DFT results

## CaRh6As4 in P-6m2
HSEsol results
DOS within ~0.4 eV of E_F: 0.355 states/eV per atom

## TiAl5 in Cmmm, neutral V_{Al} center (site 1 of 3), 36-atom supercell
hybrid DFT (HSE06) results
DOS within ~0.4 eV of E_F: 0.468 states/eV per atom

## Co3Si2 in C2/m
DFT (r2SCAN) results
DOS within ~0.4 eV of E_F: 0.409 states/eV per atom

## Mo5RuPtAl in Pmm2, neutral H interstitial, 32-atom cell
v2-sregTM results
DOS within ~0.4 eV of E_F: 0.609 states/eV per atom

## silver orthoarsenate (Ag3AsO4) in P-43n, W_{As} center, sublattice concentration 1/4
hybrid DFT (HSE06) results
DOS within ~0.4 eV of E_F: 0.049 states/eV per atom

## Sr2PbGe2 in Cmmm, neutral O_{i} center, 30-atom supercell
r2SCAN+rVV10 results
DOS within ~0.4 eV of E_F: 0.340 states/eV per atom

## Sr2Rh3PtGa4 in P-4m2
hybrid DFT (HSE06) results
DOS within ~0.4 eV of E_F: 0.323 states/eV per atom

## Sc4SnN2S in P-6m2, neutral V_{N} center, 32-atom supercell
DFT (r2SCAN) results
DOS within ~0.4 eV of E_F: 0.410 states/eV per atom

## Ca3La3Sn4 in Amm2, Zr_{La} center (site 1 of 2), sublattice concentration 1/9
r2SCAN+D3(BJ)+SOC results
DOS within ~0.4 eV of E_F: 0.550 states/eV per atom

## Ca3ZnAl3Sn2 in P31m, neutral V_{Al} center, 27-atom supercell
HISS results
DOS within ~0.4 eV of E_F: 0.210 states/eV per atom

## TaRu5Al4 in P4/mmm
r2SCAN+SOC results
DOS within ~0.4 eV of E_F: 0.508 states/eV per atom

## SrRh2As2 in P21/c, La substituting for Sr, 1 in 8
hybrid DFT (HSE06) results
DOS within ~0.4 eV of E_F: 0.303 states/eV per atom

## Ti4Si3Ge in P2/m
rMS-RPBEl results
DOS within ~0.4 eV of E_F: 0.546 states/eV per atom

## Y3GaO in Cmcm, Al_{Ga} center, sublattice concentration 1/6
DFT (PBEsol) results
DOS within ~0.4 eV of E_F: 0.741 states/eV per atom

## Ti6Fe2CoIr3 in I4mm
r2SCAN+rVV10 results
DOS within ~0.4 eV of E_F: 0.610 states/eV per atom
degree of spin polarisation around E_F: 35.70 %
maximum atom-resolved spin moment: 1.792 μ_B

## Ta4NiAl in P4/mcc, Sn_{Al} center, sublattice concentration 1/4
rev-vdW-DF2 results
DOS within ~0.4 eV of E_F: 0.743 states/eV per atom